Computed values

| Crystal | Space group | System | Functional | Result |
|---|---|---|---|---|
| HfTiV6 | P21/m, #11 | superlattice with a 2 + 2 repeat | HSE | atomic volume 15 Å3/atom |
| TaNbCr4 | F-43m | - | OFR2 | formation energy from the elements 0.0 eV atom⁻¹ |